First-principles data

When the displacement of one H2O from aqueous [Al(H2O)6]³⁺ by Cl⁻ to form [AlCl(H2O)5]²⁺ is calculated with PBE0-D3(BJ)/SMD//B3LYP-D4 with 12 explicit outer waters (remark: the same calculation in ωB97M-V/SMD missed its lab check; the method's mean absolute error on like measurements is 2.2 log units), the log₁₀ K$_{bind}$ (25 °C) is -4.3.

We ran PBE0-D3(BJ)/SMD//B3LYP-D4 with 12 explicit outer waters on the ligand exchange [Zn(H$_{2}$O)$_{6}$]²⁺ + C$_{2}$H$_{3}$O$_{3}$⁻ ⇄ [Zn(C$_{2}$H$_{3}$O$_{3}$)(H$_{2}$O)$_{4}$]⁺ + 2 H$_{2}$O in aqueous medium (ligand, in any protonation state: glycolate) (remark: the same calculation in ωB97M-V/SMD missed its lab check; the method's mean absolute error on like measurements is 2.2 log units) and found that its log₁₀ K$_{bind}$ (25 °C) is 6.8.

When the aqueous-phase ligand exchange [Ag(H$_{2}$O)$_{5}$]⁺ + C$_{3}$H$_{3}$N$_{2}$⁻ → [Ag(C$_{3}$H$_{4}$N$_{2}$)(OH)] + 4 H$_{2}$O (ligand, in any protonation state: imidazole) is calculated with r2SCAN-D4/SMD//B3LYP-D4 with no outer waters (remark: the same calculation in ωB97M-V/SMD missed its lab check; the method's mean absolute error on like measurements is 8.8 log units; a structure keeps a stray imaginary mode), the log₁₀ K$_{bind}$ (25 °C) is 16.8.

When the aqueous ligand substitution [Ru(H$_{2}$O)$_{6}$]³⁺ + C$_{2}$H$_{7}$NO → [Ru(C$_{2}$H$_{7}$NO)(H$_{2}$O)$_{4}$]³⁺ + 2 H$_{2}$O (ligand, in any protonation state: ethanolamine) is calculated with PBE0-D3(BJ)/SMD//B3LYP-D4 with 12 explicit outer waters (remark: the same calculation in ωB97M-V/SMD missed its lab check; the method's mean absolute error on like measurements is 2.2 log units), the log₁₀ K$_{bind}$ (25 °C) is 12.1.

We ran LC-ωPBE-D3(BJ)/SMD//B3LYP-D4 with no outer waters on [In(H$_{2}$O)$_{6}$]^3+ + H$_{2}$NSO$_{3}$^- <=> [In(H$_{2}$NSO$_{3}$)(H$_{2}$O)$_{5}$]^2+ + H$_{2}$O (aqueous) (ligand, in any protonation state: sulfamate) (remark: the same calculation in ωB97M-V/SMD missed its lab check; the method's mean absolute error on like measurements is 8.8 log units) and found that its log₁₀ K$_{bind}$ (25 °C) is 3.6.

We ran ωB97M-V/C-PCM//B3LYP-D4 with no outer waters on the aqueous equilibrium [Sc(H2O)7]³⁺ + Cl⁻ ⇌ [ScCl(H2O)7]²⁺ (remark: the same calculation in ωB97M-V/SMD missed its lab check) and found that its log₁₀ K$_{bind}$ (25 °C) is 10.4.

We ran ωB97M-V/C-PCM//B3LYP-D4 with no outer waters on the aqueous equilibrium [Cu(H2O)4]⁺ + C3H4N2 ⇌ [Cu(C3H4N2)(H2O)3]⁺ + H2O (ligand, in any protonation state: pyrazole) (remark: the same calculation in ωB97M-V/SMD missed its lab check) and found that its log₁₀ K$_{bind}$ (25 °C) is 5.0.

We ran r2SCAN-D4/SMD//B3LYP-D4 with 12 explicit outer waters on [Fe(H$_{2}$O)$_{6}$]^3+ + CH$_{3}$S^- <=> [Fe(CH$_{3}$S)(H$_{2}$O)$_{5}$]^2+ + H$_{2}$O (aqueous) (ligand, in any protonation state: methanethiolate) (remark: the same calculation in ωB97M-V/SMD missed its lab check; the method's mean absolute error on like measurements is 1.9 log units; a structure keeps a stray imaginary mode; a ligand is largely a radical, so the oxidation state is only formal) and found that its log₁₀ K$_{bind}$ (25 °C) is 11.8.